With harmonic transition-state theory on RPBE//rev-vdW-DF2, we obtain for the reaction POF3* → PF2O* + F* on Rh(111) (remark: no saddle, as the path falls straight to the products) a log10 of the reverse reaction rate per site in s⁻¹ at unit coverages and 300 °C of 5.1 and a log10 of the probability of reaction per surface impingement from the gas at 300 °C of -9.8.
Calculations on the surface reaction SiF(CH$_{3}$)$_{3}$_ads → SiF(CH$_{3}$)$_{2}$_ads + CH$_{3}$_ads over Ru(0001) with harmonic transition-state theory on RPBE//rev-vdW-DF2 yield a log10 of the reverse reaction rate per site in s⁻¹ at unit coverages and 300 °C of -3.5 and a log10 of the probability of reaction per surface impingement from the gas at 300 °C of -21.8.
Calculations on *Mo(NH$_{3}$)F$_{3}$ → *MoF$_{3}$ + *NH$_{3}$ on β-Mo$_{2}$N(001) (Mo/N-terminated) with harmonic transition-state theory on optB88-vdW//rev-vdW-DF2 (remark: the same calculation in rev-vdW-DF2 missed its lab check on barriers; the program warned about an electronic state) yield a log10 of the reverse reaction rate per site in s⁻¹ at unit coverages and 300 °C of 4.3.
With harmonic transition-state theory on RPBE//rev-vdW-DF2, we obtain for the decomposition of chemisorbed or physisorbed Ir(CH$_{2}$CHCH$_{2}$)$_{2}$ to surface-bound Ir(CH$_{2}$CHCH$_{2}$)(CH$_{2}$CHCH) and H on Al/Ir-terminated IrAl(110) a log10 of the reverse reaction rate per site in s⁻¹ at unit coverages and 300 °C of 3.0.